Relaxed structures from a DFT study of interstitial Na at the inversion domain boundary of the type IDB* on (10-10) in InN (P63mc)

They can include metastable forms and reference structures, such as a clean host or a free molecule. Learned potentials proposed many of the starting structures, and made any amorphous part.

A guest at one site (In144N144Na, charge +1), relaxed in r2SCAN:
289
Lattice="10.6427 0 0 0 11.4441 0 0 0 36.9844" pbc="T T T"
In 3.578 0.007 0.901
In 10.613 0.007 0.901
N 3.564 3.579 0.945
N 10.627 3.579 0.945
In 3.555 5.748 0.946
In 7.095 5.73 0.95
In 10.636 5.748 0.946
N 7.095 9.291 0.949
In 7.095 0.016 0.957
N 7.095 3.559 0.962
N 0.002 9.284 0.958
N 3.546 9.284 0.958
N 1.774 0.756 1.84
In 1.774 2.927 1.931
N 5.314 0.696 1.992
N 8.877 0.696 1.992
In 5.321 2.869 1.975
In 8.87 2.868 1.975
N 1.774 6.418 1.989
N 5.325 6.421 1.989
N 8.866 6.421 1.989
In 1.774 8.591 1.981
In 5.329 8.59 1.96
In 8.862 8.59 1.96
In 1.774 0.123 3.822
In 5.307 0.008 4.039
In 8.883 0.008 4.039
N 1.774 3.524 4.023
N 5.319 3.537 4.039
N 8.872 3.537 4.039
In 1.774 5.701 4.025
In 5.33 5.706 4.025
In 8.861 5.706 4.025
N 1.774 9.318 4.04
N 5.337 9.281 4.016
N 8.854 9.281 4.016
In 3.604 8.526 5.007
In 10.587 8.526 5.007
In 7.095 8.583 5.042
N 0.045 0.651 5.086
N 3.503 0.651 5.086
N 7.095 0.688 5.063
In 0 2.842 5.056
In 3.548 2.842 5.056
In 7.095 2.859 5.061
N -0.001 6.382 5.059
N 3.549 6.382 5.059
N 7.095 6.418 5.05
Na 1.774 10.371 6.057
In 7.095 0.001 7.113
N 3.554 3.544 7.11
N 10.637 3.544 7.11
N 7.095 3.602 7.099
In 0.003 5.715 7.125
In 3.545 5.715 7.125
In 7.095 5.763 7.112
N 0.017 9.328 7.091
N 3.531 9.328 7.091
N 7.095 9.284 7.099
In 3.695 0.116 7.231
In 10.496 0.116 7.231
N 1.774 0.651 8.087
In 1.774 2.888 8.114
In 5.347 2.963 8.149
In 8.843 2.963 8.149
N 1.774 6.383 8.132
N 5.313 6.409 8.112
N 8.878 6.409 8.112
In 5.309 8.614 8.101
In 8.882 8.614 8.101
N 5.414 0.755 8.18
N 8.777 0.755 8.18
In 1.774 8.569 8.178
In 1.774 0.672 10.279
In 5.339 0.714 10.341
In 8.851 0.714 10.341
N 1.774 2.878 10.267
N 5.327 2.913 10.297
N 8.864 2.913 10.297
In 1.774 6.376 10.311
In 5.32 6.406 10.284
In 8.871 6.406 10.284
N 1.774 8.587 10.308
N 5.319 8.613 10.257
N 8.871 8.613 10.257
N -0.001 0.007 11.276
N 3.548 0.007 11.276
N 7.095 0.001 11.315
In 0.008 3.561 11.284
In 3.54 3.561 11.284
In 7.095 3.588 11.304
N 3.555 5.723 11.288
N 7.095 5.746 11.281
N 10.636 5.723 11.288
In 3.557 9.284 11.278
In 7.095 9.28 11.264
In 10.633 9.284 11.278
In 0.004 0.704 13.343
In 3.544 0.704 13.343
N 0.002 2.87 13.327
N 3.546 2.87 13.327
N 7.095 2.873 13.338
In 3.55 6.429 13.344
In 7.095 6.435 13.344
In 10.64 6.429 13.344
N 3.551 8.596 13.323
N 7.095 8.6 13.316
N 10.64 8.596 13.323
In 7.095 0.706 13.367
N 1.774 0.005 14.348
N 1.774 5.731 14.345
N 5.323 5.731 14.348
N 8.867 5.731 14.348
N 5.315 0.008 14.353
N 8.875 0.008 14.353
In 1.774 3.56 14.358
In 5.318 3.561 14.359
In 8.872 3.561 14.359
In 1.774 9.279 14.351
In 5.323 9.283 14.353
In 8.867 9.283 14.353
In 1.774 0.696 16.404
In 5.319 0.698 16.409
In 8.872 0.698 16.409
N 1.774 2.866 16.397
N 5.32 2.867 16.398
N 8.87 2.867 16.398
In 1.774 6.419 16.403
In 5.322 6.42 16.404
In 8.868 6.42 16.404
N 1.774 8.588 16.392
N 5.322 8.589 16.394
N 8.868 8.589 16.394
N 0.002 0.003 17.419
N 3.546 0.003 17.419
N 7.095 0.005 17.416
In 0.001 3.557 17.425
In 3.547 3.557 17.425
In 7.095 3.557 17.424
N 0 5.726 17.416
N 3.547 5.726 17.416
N 7.095 5.726 17.417
In 0 9.278 17.421
In 3.547 9.278 17.421
In 7.095 9.279 17.423
In 0.001 0.693 19.471
In 3.547 0.693 19.471
In 7.095 0.694 19.47
N 0 2.863 19.466
N 3.547 2.863 19.466
N 7.095 2.863 19.465
In 0 6.416 19.469
In 3.547 6.416 19.469
In 7.095 6.416 19.469
N 0 8.585 19.463
N 3.547 8.585 19.463
N 7.095 8.586 19.464
N 1.774 0.002 20.486
N 5.321 0.002 20.485
N 8.869 0.002 20.485
In 1.774 3.555 20.49
In 5.321 3.555 20.489
In 8.869 3.555 20.489
N 1.774 5.725 20.485
N 5.321 5.724 20.485
N 8.869 5.724 20.485
In 1.774 9.277 20.487
In 5.321 9.277 20.488
In 8.869 9.277 20.488
In 1.774 0.693 22.537
In 5.321 0.693 22.536
In 8.869 0.693 22.536
N 1.774 2.863 22.534
N 5.321 2.863 22.534
N 8.869 2.863 22.534
In 1.774 6.415 22.536
In 5.321 6.415 22.536
In 8.869 6.415 22.536
N 1.774 8.585 22.533
N 5.321 8.585 22.533
N 8.869 8.585 22.533
In 0 3.56 23.548
In 3.548 3.56 23.548
In 7.095 3.56 23.548
In 0 9.282 23.547
In 3.547 9.282 23.547
In 7.095 9.282 23.547
N 0 0.004 23.553
N 3.548 0.004 23.553
N 7.095 0.004 23.553
N 0 5.726 23.554
N 3.547 5.726 23.554
N 7.095 5.726 23.553
In 0 0.694 25.607
In 3.547 0.694 25.607
In 7.095 0.694 25.607
N 0 2.858 25.597
N 3.547 2.858 25.597
N 7.095 2.858 25.597
In 0 6.416 25.608
In 3.547 6.416 25.608
In 7.095 6.416 25.608
N 0 8.58 25.596
N 3.547 8.58 25.596
N 7.095 8.579 25.596
N 1.774 0.019 26.596
N 5.321 0.018 26.595
N 8.869 0.018 26.595
In 1.774 3.535 26.593
In 5.321 3.535 26.592
In 8.869 3.535 26.592
N 1.774 5.741 26.598
N 5.321 5.742 26.597
N 8.869 5.742 26.597
In 1.774 9.257 26.592
In 5.321 9.256 26.591
In 8.869 9.256 26.591
In 1.774 0.043 28.753
In 5.321 0.043 28.751
In 8.87 0.043 28.751
N 1.774 3.559 28.755
N 5.321 3.559 28.754
N 8.87 3.559 28.754
In 1.774 5.765 28.755
In 5.321 5.765 28.754
In 8.869 5.765 28.754
N 1.774 9.281 28.754
N 5.321 9.281 28.754
N 8.869 9.281 28.754
N 7.095 0.72 29.749
In 0 2.883 29.739
In 3.548 2.883 29.739
In 7.095 2.884 29.736
In 0 8.605 29.738
In 3.548 8.605 29.738
In 7.095 8.605 29.737
N 0 0.719 29.754
N 3.548 0.719 29.754
N 0 6.441 29.757
N 3.548 6.441 29.757
N 7.095 6.441 29.756
In -0.001 0.016 31.796
In 3.549 0.016 31.796
In 7.095 0.014 31.789
N 0 3.571 31.8
N 3.548 3.571 31.8
N 7.095 3.572 31.796
In 0 5.738 31.8
In 3.548 5.738 31.8
In 7.095 5.738 31.799
N 0 9.293 31.799
N 3.548 9.293 31.799
N 7.095 9.292 31.798
N 1.774 0.713 32.813
N 5.325 0.712 32.812
N 8.865 0.712 32.812
In 1.774 2.883 32.81
In 5.324 2.883 32.809
In 8.867 2.883 32.809
N 1.774 6.434 32.822
N 5.322 6.433 32.821
N 8.869 6.433 32.821
In 1.774 8.604 32.811
In 5.321 8.603 32.81
In 8.869 8.603 32.81
In 5.332 0.017 34.848
In 8.859 0.017 34.848
In 1.774 0.02 34.85
N 1.774 3.571 34.869
N 5.327 3.572 34.866
N 8.864 3.572 34.866
In 1.774 5.74 34.862
In 5.324 5.741 34.862
In 8.867 5.741 34.862
N 1.774 9.295 34.868
N 5.322 9.292 34.868
N 8.869 9.292 34.868
N 3.556 0.713 35.864
N 7.095 0.707 35.899
N 10.634 0.713 35.864
In 3.553 2.883 35.874
In 7.095 2.878 35.886
In 10.638 2.883 35.874
N 0 6.432 35.89
N 3.548 6.432 35.89
N 7.095 6.429 35.897
In 0.002 8.6 35.878
In 3.546 8.6 35.878
In 7.095 8.599 35.878

A guest at one site (In144N144Na, charge +1), relaxed in r2SCAN:
289
Lattice="10.6427 0 0 0 11.4441 0 0 0 36.9844" pbc="T T T"
In 3.555 0.013 0.945
In 10.637 0.013 0.945
N 7.096 3.555 0.949
In 3.579 5.715 0.901
In 10.613 5.715 0.901
N 3.565 9.288 0.945
N 10.627 9.288 0.945
In 7.096 11.438 0.95
N 0.003 3.548 0.958
N 3.546 3.548 0.958
In 7.096 5.724 0.957
N 7.096 9.267 0.962
N 1.775 6.464 1.839
In 1.775 8.635 1.93
N 1.775 0.683 1.989
N 5.325 0.685 1.989
N 8.867 0.685 1.989
In 1.775 2.855 1.981
In 5.329 2.854 1.96
In 8.863 2.854 1.96
N 5.315 6.405 1.992
N 8.878 6.405 1.992
In 5.322 8.577 1.975
In 8.87 8.577 1.975
In 1.775 5.832 3.821
N 5.337 3.545 4.016
N 8.855 3.545 4.016
N 1.775 3.583 4.039
In 5.308 5.716 4.039
In 8.884 5.716 4.039
N 1.775 9.233 4.022
N 5.32 9.245 4.038
N 8.872 9.245 4.038
In 1.775 11.41 4.025
In 5.33 11.414 4.025
In 8.861 11.414 4.025
In 3.604 2.791 5.007
In 7.096 2.847 5.042
In 10.588 2.791 5.007
N 0 0.647 5.059
N 3.549 0.647 5.059
N 7.096 0.682 5.05
N 0.045 6.36 5.086
N 3.504 6.36 5.086
N 7.096 6.396 5.063
In 0.001 8.55 5.055
In 3.548 8.55 5.055
In 7.096 8.567 5.061
Na 1.774 4.638 6.057
In 7.096 0.028 7.112
N 7.096 3.549 7.098
N 0.017 3.593 7.09
N 3.531 3.593 7.09
In 7.096 5.71 7.113
N 3.554 9.254 7.109
N 7.095 9.311 7.098
N 10.637 9.254 7.109
In 0.003 11.424 7.125
In 3.545 11.424 7.125
In 3.695 5.826 7.231
In 10.496 5.826 7.231
N 1.774 0.649 8.132
N 5.313 0.675 8.111
N 8.878 0.675 8.111
In 5.309 2.879 8.1
In 8.882 2.879 8.1
N 1.774 6.361 8.086
In 1.774 8.597 8.114
In 5.348 8.672 8.149
In 8.843 8.672 8.149
In 1.774 2.835 8.177
N 5.415 6.464 8.18
N 8.777 6.464 8.18
In 1.774 0.643 10.31
In 5.32 0.672 10.284
In 8.871 0.672 10.284
N 1.774 2.854 10.307
N 5.319 2.88 10.256
N 8.871 2.88 10.257
In 1.774 6.383 10.279
In 5.339 6.424 10.341
In 8.851 6.424 10.341
N 1.774 8.588 10.267
N 5.327 8.623 10.297
N 8.864 8.623 10.297
N 7.095 0.013 11.281
In 7.095 3.547 11.263
In 3.557 3.551 11.277
In 10.633 3.551 11.277
N -0.001 5.718 11.277
N 3.548 5.718 11.277
N 7.095 5.712 11.315
In 0.008 9.272 11.283
In 3.54 9.272 11.283
In 7.095 9.299 11.304
N 3.555 11.434 11.287
N 10.636 11.434 11.287
In 3.55 0.697 13.343
In 7.095 0.703 13.343
In 10.64 0.697 13.343
N 3.55 2.864 13.323
N 7.095 2.868 13.316
N 10.64 2.864 13.323
In 0.004 6.416 13.343
In 3.543 6.416 13.343
N 0.002 8.582 13.327
N 3.546 8.582 13.327
N 7.095 8.586 13.337
In 7.095 6.418 13.367
N 1.774 0 14.345
N 5.323 0 14.348
N 8.867 0 14.348
N 1.774 5.718 14.348
In 1.774 3.548 14.35
In 5.323 3.551 14.353
In 8.867 3.551 14.353
N 5.315 5.721 14.353
N 8.875 5.721 14.353
In 1.774 9.273 14.357
In 5.318 9.274 14.359
In 8.872 9.274 14.359
In 1.773 0.689 16.403
In 5.321 0.69 16.404
In 8.868 0.69 16.404
N 1.773 2.859 16.392
N 5.322 2.859 16.393
N 8.868 2.859 16.393
In 1.773 6.411 16.404
In 5.318 6.412 16.408
In 8.871 6.412 16.408
N 1.773 8.58 16.397
N 5.32 8.581 16.398
N 8.87 8.581 16.398
In 0 3.548 17.421
In 3.547 3.548 17.421
In 7.095 3.55 17.422
N 0.002 5.718 17.419
N 3.545 5.718 17.419
N 7.095 5.72 17.416
In 0 9.272 17.425
In 3.546 9.272 17.425
In 7.095 9.272 17.423
N 0 11.441 17.416
N 3.547 11.441 17.416
N 7.095 11.441 17.417
In 0 0.688 19.469
In 3.547 0.688 19.469
In 7.095 0.688 19.469
N 0 2.857 19.463
N 3.547 2.857 19.463
N 7.095 2.858 19.464
In 0 6.41 19.471
In 3.546 6.409 19.471
In 7.095 6.41 19.47
N 0 8.579 19.466
N 3.547 8.579 19.466
N 7.095 8.579 19.465
In 1.773 3.549 20.487
In 5.321 3.549 20.487
In 8.869 3.549 20.487
N 1.773 5.718 20.487
N 5.321 5.719 20.485
N 8.869 5.719 20.485
In 1.773 9.272 20.489
In 5.321 9.271 20.489
In 8.868 9.272 20.489
N 1.773 11.441 20.485
N 5.321 11.441 20.485
N 8.869 11.441 20.485
In 1.773 0.687 22.536
In 5.321 0.687 22.536
In 8.869 0.687 22.536
N 1.773 2.857 22.532
N 5.321 2.857 22.532
N 8.869 2.857 22.532
In 1.773 6.409 22.537
In 5.321 6.409 22.536
In 8.869 6.409 22.536
N 1.773 8.579 22.534
N 5.321 8.58 22.533
N 8.869 8.58 22.533
In 0 3.554 23.547
In 3.547 3.554 23.547
In 7.095 3.554 23.547
In 0 9.276 23.548
In 3.547 9.276 23.548
In 7.095 9.276 23.548
N 0 5.72 23.553
N 3.547 5.72 23.553
N 7.095 5.721 23.553
N 0 11.443 23.554
N 3.547 11.443 23.554
N 7.095 11.443 23.553
In 0 0.688 25.608
In 3.547 0.688 25.608
In 7.095 0.688 25.608
N 0 2.851 25.596
N 3.547 2.852 25.596
N 7.095 2.851 25.595
In 0 6.41 25.607
In 3.547 6.41 25.607
In 7.095 6.41 25.607
N 0 8.574 25.596
N 3.547 8.574 25.596
N 7.095 8.574 25.596
N 1.774 0.013 26.598
N 5.321 0.013 26.598
N 8.869 0.013 26.598
In 1.774 3.529 26.592
In 5.321 3.528 26.591
In 8.869 3.528 26.591
N 1.774 5.735 26.597
N 5.321 5.734 26.595
N 8.869 5.734 26.595
In 1.774 9.251 26.593
In 5.321 9.251 26.592
In 8.869 9.251 26.592
In 1.774 0.035 28.756
In 5.321 0.035 28.755
In 8.87 0.035 28.755
N 1.774 3.551 28.754
N 5.322 3.551 28.754
N 8.87 3.551 28.754
In 1.774 5.757 28.754
In 5.321 5.757 28.751
In 8.87 5.757 28.751
N 1.774 9.273 28.755
N 5.321 9.273 28.754
N 8.87 9.273 28.754
In 0 2.874 29.738
In 3.548 2.875 29.738
In 7.096 2.874 29.736
N 7.096 6.433 29.749
In 0 8.597 29.738
In 3.548 8.597 29.738
In 7.096 8.597 29.736
N 0 0.711 29.758
N 3.548 0.711 29.758
N 7.096 0.71 29.756
N 0 6.433 29.754
N 3.548 6.433 29.754
In 0 0.005 31.8
In 3.548 0.005 31.8
In 7.096 0.006 31.799
N 0.001 3.561 31.799
N 3.548 3.561 31.799
N 7.096 3.56 31.798
In 0 5.727 31.796
In 3.549 5.727 31.796
In 7.096 5.726 31.789
N 0 9.283 31.799
N 3.549 9.283 31.799
N 7.096 9.284 31.796
N 1.774 0.7 32.822
N 5.323 0.7 32.822
N 8.869 0.7 32.822
In 1.774 2.871 32.81
In 5.322 2.87 32.81
In 8.87 2.87 32.81
N 1.774 6.424 32.813
N 5.326 6.423 32.812
N 8.866 6.423 32.812
In 1.774 8.594 32.81
In 5.324 8.594 32.809
In 8.868 8.594 32.809
In 5.333 5.726 34.848
In 8.859 5.726 34.848
In 1.775 0.006 34.862
In 5.324 0.006 34.861
In 8.868 0.006 34.861
N 1.775 3.561 34.868
N 5.322 3.557 34.868
N 8.87 3.557 34.868
In 1.775 5.73 34.85
N 1.775 9.28 34.869
N 5.327 9.281 34.866
N 8.865 9.281 34.866
N 0 0.697 35.89
N 3.549 0.697 35.89
N 7.096 0.694 35.897
In 0.002 2.865 35.878
In 3.547 2.865 35.878
In 7.096 2.864 35.878
N 3.557 6.422 35.863
N 7.096 6.416 35.899
N 10.635 6.422 35.864
In 3.553 8.592 35.873
In 7.096 8.587 35.885
In 10.639 8.592 35.874
